* a-InGaZnO4 (low density, 5.24 g/cc), O atom (neighbours Ga at 1.85 Å (which has 4 O), Zn at 1.93 Å (4 O), In at 2.17 Å (6 O); 3.27 Å from the defect) at an O vacancy (charge 0; the missing O was bonded to 1 Ga and 2 Zn; nearest metals Ga at 1.6 Å, Zn at 1.7 Å, Zn at 2.1 Å, Zn at 2.9 Å and Ga at 3.0 Å): HSE06 on r2SCAN geometries (remark: such values missed their lab check; a learned potential made the glass; includes a lasting rearrangement of the glass) quadrupole coupling C_Q of ¹⁷O 4.48 MHz, field-gradient asymmetry η 0.38